We ran RPBE on a single Co adatom on W(1 ML, pseudomorphic)/Ru(0001) (remark: the same calculation in r2SCAN+rVV10 missed its lab check on metal adatoms; functionals disagree on its spin; the added element's arrangement is assumed) and found that its adsorption energy referenced to the isolated gas-phase atom (negative if bound) is -4.289 eV. When one Co adatom on the Cu(100) surface biaxially compressed by 1.5% is calculated with DFT (PBEsol) (remark: the same calculation in r2SCAN+rVV10 missed its lab check on metal adatoms), the adsorption energy referenced to the isolated gas-phase atom (negative if bound) is -3.692 eV. We ran r2SCAN+rVV10 on a single Co adatom on one layer of pseudomorphic Ta on Mo(110) (remark: this method missed its lab check on metal adatoms; functionals disagree on its spin; the added element's arrangement is assumed) and found that its adsorption energy referenced to the isolated gas-phase atom (negative if bound) is -4.490 eV. We ran RPBE on one Ru adatom on the Ta(110) surface biaxially compressed by 1.5% (remark: the same calculation in r2SCAN+rVV10 missed its lab check on metal adatoms) and found that its adsorption energy referenced to the isolated gas-phase atom (negative if bound) is -6.417 eV. When a single tungsten adatom on a pseudomorphic gold monolayer on tungsten (110) is calculated with RPBE (remark: the same calculation in r2SCAN+rVV10 missed its lab check on metal adatoms; the adatom is metastable, as it's lower once it enters or rearranges the surface; functionals disagree on its spin; the added element's arrangement is assumed), the adsorption energy referenced to the isolated gas-phase atom (negative if bound) is -2.839 eV. When a single Ni adatom on bare TiN(100) is calculated with RPBE (remark: the same calculation in r2SCAN+rVV10 missed its lab check on metal adatoms; the program warned about an electronic state), the adsorption energy referenced to the isolated gas-phase atom (negative if bound) is -2.184 eV.